DFT results

bromellite (beryllium oxide); vdW-DF2; lattice constant a: 2.735 Å; lattice constant c: 4.450 Å [experiment: a = 2.698, c = 4.38 Å (hexagonal)]